Simulation summary

At the r²SCAN+rVV10 level, a Cs₅PtRbTe₂(051) slab (Amm2) (remark: perhaps lowered by a distortion) shows a surface energy of 0.4 J/m². At the r²SCAN+rVV10 level, the (110) surface of YB3O6 (P-1) shows a surface energy of 0.6 J/m². According to r2SCAN, a Bi₁₃O₂₄Tm₃(101̄1) slab (R3) has a surface energy of 0.5 J/m². At the r2SCAN level, a Cr₂O₁₁Te₄(110) slab (P2₁) shows a surface energy of 0.8 J/m². According to r2SCAN, an AlCoFe₃Si₃(31̄2̄1) slab (R3) has a surface energy of 2.2 J/m². At the r2SCAN level, the (001) surface of CsBaLa32As30 (P422) shows a surface energy of 0.7 J/m². According to r2SCAN, a GeMnZr(112) slab (Pnma) has a surface energy of 1.8 J/m². At the r2SCAN level, the (1-11) surface of Zr3O3N2 (P-1) shows a surface energy of 1.1 J/m².